DFT results

| Crystal | Symmetry | Theory | Remark | Average altermagnetic spin splitting (HSE06) [eV] |
|---|---|---|---|---|
| Mn4VO10 | P42/mnm | a study of an altermagnet's splitting in HSE06 (with r²SCAN+U's k-mesh correction) | from a coarse k-mesh | 0.074 |
| Mg4Ni2SiO8 | I4/mmm | HSE06 | - | 0.072 |